Computed values

We ran ωB97X-D3(BJ) on the post-reaction complex of the ligand exchange VOCl₃ + Al(C₂H₅)₃ → VO(C₂H₅)Cl₂ + Al(C₂H₅)₂Cl in the gas phase (spin singlet) and found that its V-Cl internuclear distance for the bond broken in going from reactants to products is 3.65 Å, its V–Cl Mayer BO (bond cleaved in the reaction) is 0.06, its Al-C internuclear distance for the bond broken in going from reactants to products is 3.96 Å, its Al–C Mayer BO (bond cleaved in the reaction) is 0.00, its V–C separation for the bond created by the reaction is 1.96 Å and its Mayer bond order (MBO) of the V–C bond created during the reaction is 1.13.

We ran optB86b-vdW on r2SCAN geometries on Ge diffusing by the vacancy mechanism in niobium trialuminide [No. 139] (substituting for Al, as a complex with a vacant Al site) (remark: not checked against measurements; activation energies built on it missed their lab check) and found that its barrier to migration parallel to the (001) plane is 1.01 eV, its E_m (3D), upper bound is 1.32 eV and its peak energy of the highest impurity–vacancy exchange step, measured from the most strongly bound impurity–vacancy pair is 0.83 eV.

We ran DD-r2SCAN on the (Al_Ge + Bi_Ge) complex in diamond-cubic germanium [No. 227] (lowest-energy configuration for each charge state) and found that its V_rel (q = 0) is 18.0 Å³, its strain derivative of the formation energy in charge state 0 under tensile biaxial strain in the (001) plane is -108 meV/%, its dE_f/dε for uniaxial stress ∥ [110] (ε > 0 in tension, q = 0, min. over orientations) is -55 meV/% and its strain derivative of the defect formation energy for uniaxial stress along [110] (tensile strain positive), charge state 0, maximum over defect orientations is -51 meV/%.

We ran HISS on C replacing O near the interface of an amorphous Al₂O₃ layer on amorphous InGaZnO₄ (d_int = 3.5 Å (in a-InGaZnO₄, from interface #2)) (remark: one site in one model; shallow levels aren't counted; a nearby site is lower; a lower state of another sort isn't counted; includes a wider rearrangement of the stack) and found that its energetically favored charge state with the Fermi level at the top of the valence band of amorphous InGaZnO₄ is 6 e and its stable charge state with the Fermi level at the conduction band minimum of a-InGaZnO₄ is 4 e.

We ran r2SCAN+rVV10 on the reaction O-H* + O-Mg(EtCp)* → (O)2Mg* + EtCpH (later ligand exchange; following O-H* + Mg(EtCp)2 → O-Mg(EtCp)* + EtCpH; the grafted Mg is bonded to one O and one OH of the surface) on amorphous SiO2 with 4.1 OH per nm² (1.45 nm² cell) (remark: one patch of a glass that a learned potential made) and found that its vacuum-aligned highest occupied eigenvalue of the slab in the final state without any gas-phase product is -7.53 eV, its energy of the slab's lowest unoccupied state relative to the vacuum level after reaction and removal of any gas-phase product is -2.81 eV and its μ_after − μ_before for the surface in this step (per cell, outward component, without any gaseous product) is 0.40 e Å.

We ran G0W0@ωB97X-D3(BJ)//ωB97X-D3(BJ) on gaseous Al(OAc)2 (name: bis(acetato)aluminium) (remark: not checked against measurements) and found that its IE of occupied level 7, numbered from the top with degenerate levels merged is 14.9 eV, its IE of occupied level 8, numbered from the top with degenerate levels merged is 16.4 eV, its IE of occupied level 9, numbered from the top with degenerate levels merged is 16.7 eV, its IE of occupied level 10, numbered from the top with degenerate levels merged is 16.8 eV, its IE of occupied level 11, numbered from the top with degenerate levels merged is 17.1 eV and its IE of occupied level 12, numbered from the top with degenerate levels merged is 17.4 eV.

We ran r²SCAN on an O atom (bonded to 2 In and 2 Ga; 2.93 Å from the defect) at interstitial H (charge +1; as a hydroxyl; nearest metals Ga at 2.5 Å, Ga at 2.5 Å, Ga at 3.3 Å, Zn at 3.4 Å and Ga at 3.5 Å) in amorphous mixed oxide of indium, gallium and zinc in the atomic proportions 1:3:2 (remark: not checked against measurements; a learned potential made the glass; without the cell's charged background, about 0.2 eV higher per unit of positive charge; with the core hole its sign may differ) and found that its ΔE_B(O 1s, initial state) with respect to the pristine-film O average is 0.60 eV and its initial-state O 1s core-level shift (CLS) from the same atom's binding energy in the pristine structure is 0.20 eV.

We ran r²SCAN on Pt on Si's site next to interstitial F in diamond cubic Si [Fd-3m] (net spin 1 μB at charge 0 and 0 μB at charge -1, in a metastable form at charge -1) (remark: one charge would lose its carrier to a band; such values missed their lab check) and found that its lattice relaxation energy in charge state 0, starting from the relaxed structure of charge state -1 is 0.12 eV, its Huang-Rhys parameter for charge state 0, from the relaxed geometry of charge state -1 is 7.6, its energy of the effective phonon mode at charge 0, 1D configuration coordinate for the 0/-1 transition is 16 meV, its lattice relaxation energy in charge state -1, starting from the relaxed structure of charge state 0 is 0.10 eV, its Huang-Rhys parameter for charge state -1, from the relaxed geometry of charge state 0 is 7.0 and its energy of the effective phonon mode at charge -1, 1D configuration coordinate for the 0/-1 transition is 15 meV.

We ran PBEsol ΔSCF on r2SCAN+rVV10 geometries on a surface Ta atom (bonded to H and 3 N, and to O of the adsorbate; level with the adsorbate-free surface's top heavy atom; one of 2 alike) beside reacted MeOH (split into CH3O (on Ta) and H (on Ta)) on bare θ-TaN(0001), ending in Ta (adsorption density 1.12 nm⁻²) (remark: its lab check passed, but had no case like this; the surface is metastable, as it has a lower form; its calibration, in a metal, may not carry over; other products may be lower) and found that its Ta 4f7/2 core-level binding energy relative to E_F (calibrated against one experimental peak) is 22.99 eV.

When the (Al_Ga + Ti_Ga) complex in monoclinic gallium sesquioxide (charge 0, spin 1/2, on the Ga site with 6 O at a mean 2.00 Å and the Ga site with 6 O at a mean 2.00 Å, about C1 symmetry, nucleus: Ti with 6 O at 1.96 to 2.15 Å, part of the defect and with the most spin) is calculated with r2SCAN on HSE06 geometries (remark: transition-metal guests' couplings missed their lab check; much of the isotropic part may be the PAW potential's error; the orbital term is left out, and may be large; in a test radical the isotropic part was over 25% off the all-electron value), the ⁴⁷Ti isotropic hyperfine coupling constant is 18.4 MHz.

When thermal ALD of Ir on Ir(100) using Ir(CH₂CHCH₂)₃ and N₂H₄ (doses: 10 Pa for 2 s then 100 Pa for 10 s, with 5 s purges) is calculated with a mean-field microkinetic model on rev-vdW-DF2 (worse than guessing on published processes) (remark: this model missed its lab check; the model has no sink for the precursor's carbon, so any that stays limits growth; no sign that the precursor is stable; saturation is unsure, as dense layers rebuild the surface; rests on which adsorbates are assumed to crowd each other; the precursor may go on decomposing, so the real window may end far lower; the film may be impure), the high-temperature end of the ALD window for a scan from 50 to 400 °C is 400 °C.

We ran PBEsol on r2SCAN geometries on dissolved Cr in Ni2Al3 [P-3m1] (rich limits set by the pure elements or spontaneous vacancies, ignoring other compounds) (remark: the same calculation in r2SCAN missed its lab check; this route is in doubt) and found that its Q (V_Ni mechanism, equilibrium, Ni-rich, from the most stable site) is 5.57 eV, its equilibrium E_a for Al-vacancy-assisted diffusion from the ground-state site, Ni-rich is 2.67 eV, its equilibrium E_a for Ni-vacancy-assisted diffusion from the ground-state site, Al-rich is 2.50 eV and its Q (V_Al mechanism, equilibrium, Al-rich, from the most stable site) is 4.78 eV.